Computed values

crystal, space group, case, functional, remark, result
the gas-phase protolysis Ti(CH3)2Cp2 + N2H4 → Ti(NH2NH)(CH3)2Cp + CpH, -, -, transition-state theory with Eckart tunneling on PBE0-D3(BJ)//ωB97X-D3(BJ), the same calculation in ωB97M-V missed its lab check on rates, log10 k_HPL at 100 °C (k in cm³/molecule/s) -23.6; log10 k_HPL at 200 °C (k in cm³/molecule/s) -21.6; log10 k_HPL at 300 °C (k in cm³/molecule/s) -20.3; log10 k_HPL at 400 °C (k in cm³/molecule/s) -19.3
m-HfO₂, -, "S-for-O substitution adjacent to a La-for-Hf substitution, charge 0, spin 1/2, on the O site with 3 Hf at a mean 2.08 Å, about C1 symmetry, nucleus: O with 3 Hf at 2.10 to 2.15 Å, 2.55 Å from the atom with the most spin", PBEsol on HSE06 geometries, "this charge is never the stable one; the sign means little, as η is near 1", electric quadrupole interaction constant eQV_zz/h of O-17 1.19 MHz
baddeleyite (ZrO₂), -, "Ge-for-Zr substitution adjacent to an Al-for-Zr substitution, in its lowest form at each charge", DD-r2SCAN, not checked against measurements, "relaxation volume ΔV_rel of the -1 charge state, Fermi energy at the valence band edge -3.4 Å3; relaxation volume in charge state -1 with the Fermi level at the conduction band minimum -3.7 Å3; dE_f/dε_∥ ((001) biaxial strain, tension positive, charge state -1, EF = E_VBM) 314 meV/%; strain sensitivity of the charged-state formation energy at the VBM, q = -1, uniaxial tensile stress along [100], signed per unit tensile strain 0 meV/%"
amorphous Al₂O₃ with a surface OH density of 7.2 nm⁻², -, "band of the O-H stretch of hydrogen-bonded OH bonded to two Al (the higher in wavenumber of 2 such; one mode per cell) at the reacting site before the step O-H* + HfCl4 → O-HfCl3* + HCl, 1.1 nm² cell", r2SCAN+rVV10, "one small patch, and a learned potential made the glass; other bonds also changed, which the equation doesn't show", d_avg of the bonds involved in the stretching mode 0.976 angstrom; axial component of the bond's Cartesian interatomic force constant 42.9 eV/Å²; HB length (H...O) 1.87 angstrom
zincblende BP, F-43m, "La-for-B substitution, charge +1, 1 unpaired electron, La relaxed off the site, no free-carrier scattering, 1e20 defects/cm³", HSE06 (partly with r2SCAN force constants) + T-matrix and Boltzmann transport, "the same calculation in r2SCAN missed its lab check on dopants that give free carriers; leaves out scattering by the defect's spin or reorientation; rough, as its electronic state depends on the k-points", average phonon-defect scattering rate at 1.5 THz 52 ns⁻¹; average phonon-defect scattering rate at 2 THz 43 ns⁻¹; average phonon-defect scattering rate at 3 THz 170 ns⁻¹; average phonon-defect scattering rate at 4 THz 64 ns⁻¹; average phonon-defect scattering rate at 6 THz 120 ns⁻¹; average phonon-defect scattering rate at 8 THz 170 ns⁻¹
diamond-cubic Ge, Fd-3m, "Al on Ge's site next to S on Ge's site, at the measured lattice, charge +1, atom: Ge with 3 Ge at 2.43 to 2.46 Å and 1 Al at 2.45 Å, 2.5 Å from the defect", r2SCAN ΔSCF, such values missed their lab check; one k-point can split like atoms by about 0.3 eV, ΔBE(Ge 2p) vs. defect-free bulk -0.18 eV; Ge 2p initial-state CLS vs. defect-free bulk -0.17 eV; final-state term of the Ge 2p CLS (referenced to the defect-free bulk) -0.01 eV
(0001) face of bare cobalt, -, "ordered monolayer of the phosphonic acid C12H11O3P (R-PO(OH)2 → RPO3H* + ½ H2, R = biphenyl-4-yl), 4.76 molecules per nm², 2 per cell", rev-vdW-DF2, not checked against measurements; uncertain by about 0.2 μB, adsorption-induced change in the spin magnetic moment of the ferromagnetic slab -0.1 μB per molecule
Ga₇AlAs₈, F-43m, "Ru-for-Ga substitution, an ordered alloy, on the 4a site with 4 As neighbours at a mean 2.46 Å", DD-RSH-CAM, "spin-orbit coupling matters here, and is left out; less sure for a partly filled d or f shell; a charge may not be stable", (-/0) level relative to the valence band maximum 1.42 eV; (-/0) level's depth below the conduction band minimum 0.28 eV; (2-/-) level relative to the valence band maximum 1.55 eV; (2-/-) level's depth below the conduction band minimum 0.16 eV
"MFM capacitor at V = 0 (film: Pca21 Hf₀.₅Zr₀.₅O₂ (001), both electrodes: TiN (111) with N termination)", -, "8 cation planes thick, ordered alloy, rock-salt TiN strained to fit the film, abrupt single-domain model, polarization counted from cubic fluorite, with 1/2 O added and 1/2 H added for each outermost cation at its top interface, polarized away from the top interface, planes counted from the interface that the polarization points away from", r2SCAN+rVV10, not checked against measurements; an electrode reconstructed, mean Bader charge per cation in cation plane 7 2.67 e; mean Bader charge per cation in cation plane 8 2.60 e
amorphous In-Zn mixed oxide with a molar In-to-Zn ratio of 5:1, -, "In atom (neighbours O at 2.16, 2.16, 2.17, 2.20 and 2.22 Å; H at 1.85 Å; nearest metal Zn at 3.08 Å; 1.85 Å from the defect) at interstitial H (charge -1; as H on metal; nearest metals In at 1.9 Å, In at 1.9 Å, In at 3.1 Å, In at 3.3 Å and Zn at 3.4 Å)", HSE06 ΔSCF on r2SCAN geometries, "not checked against measurements; a learned potential made the glass; usually not the lowest form at this charge; without the cell's charged background, about 0.2 eV higher per unit of positive charge", In 3d core-level binding energy shift relative to the In average in the defect-free film -0.35 eV
bulk crystalline PdCl₂, Pnnm, "etch reaction PdCl2(s) + 2 H(Me2amd)(g) → Pd(Me2amd)2(g) + 2 HCl(g) (Me2amd = N,N'-dimethylacetamidinate)", r2SCAN+rVV10, -, overall reaction energy per atom removed 2.15 eV
amorphous In-Zn mixed oxide with a molar In-to-Zn ratio of 1:5, -, "Zn atom (bonded to 5 O; 3.55 Å from the defect) at interstitial H (charge -1; as a hydroxyl; nearest metals Zn at 2.4 Å, Zn at 2.4 Å, In at 2.6 Å, Zn at 2.7 Å and In at 2.9 Å)", LAK on r2SCAN geometries, "such values missed their lab check; a learned potential made the glass; it may ionize in a larger cell; metals trap two of the electrons, and in HSE06 such forms are almost never as stable as charge +1", C_Q (e²qQ/h) of ⁶⁷Zn -16.5 MHz
(0001) face of beta-Si₃N₄ carrying 6.0 NH₂ and 6.0 NH groups per square nanometer, -, "etch step (*N)SiF3 + HCl(g) + NH3(g) → *NH + NH3(g) + SiClF3(g) (HCl breaking the last Si-N back bond, with NH3 as the proton's relay; once the site has reacted with 2 HF), 1.50 nm² cell", r2SCAN+rVV10, this method missed its lab check on barriers; a higher saddle may lie on the way; a proton is already shared or passed in the adsorbed state, "forward barrier from the adsorbed state 1.29 eV; overall energy barrier (largest increase from any state to a subsequent one, including desorption) 1.62 eV"
solute P atom at the [1-10] symmetric tilt CSL boundary Σ27(115) in fcc Cu, -, "substituting for Cu 3.1 Å from the boundary plane, one solute atom per 1.00 nm²", DFT-r2SCAN, this method missed its lab check, "dopant or impurity segregation energy, bulk Cu substitutional site as zero (negative if trapped) -0.25 eV"
Ru₂Al₃, I4/mmm, "freestanding nanowire (growth direction [100], diameter 1.34 nm), 32 atoms per repeat, as Al19Ru13, 300 K, current along the wire", RPBE on rescaled r2SCAN geometries, "not checked against measurements; its moments gain little, and may vanish with more k-points; another spin state competes", "ballistic conductance Gb 11.5 G₀; area-normalized ballistic conductance 0.618 ×10¹⁵ S/m²; bulk-normalized ballistic conductance per area 1.29; conductivity ratio σ/σ_bulk assuming equal, constant relaxation times 0.996; majority-spin ballistic conductance fraction G_maj/(G_maj + G_min) 51 %"
clean (110) surface of tungsten, -, "band of the Mo-O stretch of O bonded to Mo and W (mixed with the W-O stretch of O bonded to Mo and W; one mode per cell) at the reacting site after the step MoO2Cl2 → MoO2Cl* + Cl*, 1.1 nm² cell", rev-vdW-DF2, such values missed their lab check in r2SCAN+rVV10; the product may have lower forms, harmonic vibrational wavenumber ν̃ 634 cm^-1